Simulation summary

According to MACE-MPA-0 (machine-learned potential), an alpha-zirconium(0001) slab (10.2 Å thick film) has a surface energy of 1.45 J/m2. When Zr (α (hcp), P63/mmc) is measured, the mean surface energy is 1.9 J/m². At the LDA level, the (001) surface of C54 TiSi2 (space group Fddd) (8.5 Å film) shows a surface energy of 2.25 J/m2. According to BLYP, an AlScN2(11-20) slab (space group #160) (8.2 Å thick film) (remark: doubtful: it includes the strain energy of another functional's geometry) has a surface energy of 1.22 J/m2. According to GGA-PBEsol, a MoWSi4(100) slab (space group #12) (7.8 Å thick film) has a surface energy of 2.68 J/m2. At the GGA-PBE level, a GaAlAs2(110) slab (space group #123) (5.4 Å thick film) shows a surface energy of 0.28 J/m2. According to PET-OMAD-S (machine-learned potential), an Au2Sc(001) slab (space group #139) (4.4 Å thick film) has a surface energy of 1.44 J/m2. According to r2SCAN+D3(BJ), an antifluorite magnesium silicide(110) slab (11.2 Å thick film) (remark: doubtful: it includes the strain energy of another functional's geometry) has a surface energy of 1.08 J/m2. At the GGA-PBE level, the (001) surface of monoclinic AlNbO4 (space group C2/m) (6.2 Å film) (remark: doubtful: it includes the strain energy of another functional's geometry) shows a surface energy of 0.62 J/m2. According to MACE-MPA-0 (machine-learned potential), an Al2CoIr(110) slab (space group #123) (6.2 Å thick film) has a surface energy of 2.03 J/m2. At the GGA-PBEsol level, the (110) surface of beta-Mg2P2O7 (space group C2/m) (15.0 Å film) shows a surface energy of 0.52 J/m2. At the rigid-ion Morse (force field) level, the (100) surface of MgSiO3 (space group C2/m) (12.3 Å film) shows a surface energy of 0.89 J/m2. At the SevenNet-l3i5 (machine-learned potential) level, a PtLi2Sb(110) slab (space group #216) (9.0 Å thick film) shows a surface energy of 0.48 J/m2. At the GGA-PBE level, a Ni2BaAs2(001) slab (space group #12) (4.0 Å thick film) shows a surface energy of 0.60 J/m2. At the SevenNet-l3i5 (machine-learned potential) level, a hexagonal close-packed ruthenium(10-10) slab (14.0 Å thick film) shows a surface energy of 2.82 J/m2. At the r²SCAN level, the (010) surface of FeNiB2 (space group Pmn21) (5.2 Å film) (remark: doubtful) shows a surface energy of 2.61 J/m2. At the LDA level, an orthorhombic nickel monosilicide(001) slab (space group #62) (11.1 Å thick film) (remark: doubtful: it includes the strain energy of another functional's geometry) shows a surface energy of 2.24 J/m2.